Simulation summary

According to DFT (r2SCAN), magnesium substituting for Sc at the Σ11 (113)[1-10] symmetric tilt grain boundary in L1₂ Al3Sc (boundary loaded with 0.9 solute atoms per nm²) (remark: not checked against measurements) has a segregation energy relative to the equivalent site in bulk Al3Sc (negative if bound), most stable site of -0.67 eV.